formula	case	theory	remark	result
(2×1)-reconstructed Si0.5Ge0.5(100) with each dimer atom capped by a single Cl	F atom (bonded to Si of the surface) of reacted NF3 (split into FN (on Ge and Si), F (on Si) and F (on Ge)), adsorbed at an areal density of 0.82/nm²	r2SCAN+rVV10	one random arrangement of the alloy; other products may be lower	bond length F-Si (to the surface) 1.63 Å; height above the adsorbate-free surface's top heavy atom -2.3 Å
β-Si3N4(0001) with 6.0 F and 6.0 NH per nm²	surface F atom (bonded to Si, and to Al of the adsorbate; 0.1 Å above the adsorbate-free surface's top heavy atom) beside reacted AlEt3 (split into C4H10AlF (with F from the slab, on F) and C2H5 (on Si)), adsorbed at an areal density of 0.67/nm²	r2SCAN+rVV10	other products may be lower	bond length F-Si 1.66 Å; bond length F-Al (to the adsorbate) 2.05 Å
zircon-type hafnium silicate	fluorine-titanium pair (F_{O}–Ti_{Hf}), charge state 0, Cs symmetry	HSE06 at r2SCAN's lattice	-	bond length F-Si (at the defect) 1.642 Å